We ran phonons alone in r2SCAN, at 300 K on ScCo2Si2 (I4/mmm) and found that its electron MFP at 300 K from r²SCAN is 11.1 nm.